{"formula": "L10 FeNi", "sg": "P4/mmm", "xc": "r2SCAN-L", "calculated bandgap [eV]": 0.00}